We ran RPBE//rev-vdW-DF2 on the elementary step *AlCl → *Al + *Cl on Ru(0001) (remark: this method puts whole depositions too far uphill) and found that its Δ$_r$E for separately adsorbed species is 0.59 eV.
We ran HSE06 ΔSCF on r²SCAN geometries on Rh at an interstitial site in baddeleyite-type HfO$_2$ (charge +3, atom: O with 1 Rh at 2.02 Å and 3 Hf at 2.13 to 2.22 Å, 2.0 Å from the defect) (remark: such values missed their lab check) and found that its O 1s core-level shift relative to the same site in the perfect crystal is 1.47 eV and its O 1s binding energy minus its site-averaged value in the defect-free lattice is 1.21 eV.